According to r²SCAN+rVV10 on rescaled rev-vdW-DF2 geometries, Br in place of one Ir atom 1.8 Å below the Ir(100) surface (Br relaxes off the site) (remark: the same calculation in rev-vdW-DF2 missed its lab check on pure metals; the real surface reconstructs, unlike this one; metastable, as the impurity lies over 1 eV lower away from the site) has a Br-for-Ir substitutional energy with μ(Br) = E(HBr, gas) − ½E(H2, gas) and μ(Ir) = E(solid Ir) per atom of 4.05 eV and a ΔE_seg (this site minus the equivalent site at 3.8 Å depth) of -1.19 eV.

According to RPBE on rescaled rev-vdW-DF2 geometries, Sb-doped Rh(110) (one substitutional dopant, site 5.2 Å below the surface) (remark: the same calculation in rev-vdW-DF2 missed its lab check on pure metals) has an E_subst for Sb replacing Rh, with μ(Sb) = E(SbH3, gas) − (3/2)E(H2, gas) and μ(Rh) = E(solid Rh) per atom of -1.38 eV.

According to BEEF-vdW on rescaled rev-vdW-DF2 geometries, Hf-substituted TaSi2(10-12) (Si-terminated, one Si → Hf, site depth 0.4 Å) (remark: the same calculation in rev-vdW-DF2 missed its lab check on pure metals) has a ΔE_sub (Hf from Hf(s), Si to Si(s)) of 0.85 eV and a ΔE_seg (this site minus the equivalent site at 4.2 Å depth) of -0.78 eV.

At the RPBE on rescaled rev-vdW-DF2 geometries level, H-doped W(110) (one substitutional dopant, site 2.2 Å below the surface) (H sits at the side of the vacancy, whose formation is included) (remark: the same calculation in rev-vdW-DF2 missed its lab check on pure metals) shows a substitution energy (H taken from gaseous ½ H2, W returned to solid W) of 2.90 eV and a ΔE_seg (this site minus the equivalent site at 4.4 Å depth) of -0.12 eV.

According to r²SCAN+rVV10 on rescaled rev-vdW-DF2 geometries, substitutional Cl at the Rh site 2.3 Å below the Al/Rh-terminated RhAl(110) surface (remark: the same calculation in rev-vdW-DF2 missed its lab check on pure metals; metastable, as the impurity lies over 1 eV lower away from the site) has a Cl-for-Rh substitutional energy with μ(Cl) = E(HCl, gas) − ½E(H2, gas) and μ(Rh) = E(solid Rh) per atom of 4.90 eV and a ΔE_seg (this site minus the equivalent site at 4.3 Å depth) of -1.07 eV.

According to r²SCAN+rVV10 on rescaled rev-vdW-DF2 geometries, substitutional W at the Ti site 0.2 Å below the Si/Ti-terminated Ti5Si3(0001) surface (remark: the same calculation in rev-vdW-DF2 missed its lab check on pure metals; the slab may have a lower magnetic state) has a ΔE_sub (W from W(s), Ti to Ti(s)) of 1.07 eV and a ΔE_seg (this site minus the equivalent site at 5.1 Å depth) of -0.05 eV.

At the RPBE on rescaled rev-vdW-DF2 geometries level, Ti in place of one Ru atom 2.1 Å below the Al/Ru-terminated RuAl(110) surface (remark: the same calculation in rev-vdW-DF2 missed its lab check on pure metals) shows a ΔE_sub (Ti from Ti(s), Ru to Ru(s)) of -0.94 eV and a ΔE_seg (this site minus the equivalent site at 4.2 Å depth) of -0.88 eV.

According to r²SCAN+rVV10 on rescaled rev-vdW-DF2 geometries, substitutional Pt at the Ir site 0.3 Å below the Al/Ir-terminated IrAl(110) surface (remark: the same calculation in rev-vdW-DF2 missed its lab check on pure metals) has a ΔE_sub (Pt from Pt(s), Ir to Ir(s)) of -0.64 eV and a ΔE_seg (this site minus the equivalent site at 4.4 Å depth) of -0.94 eV.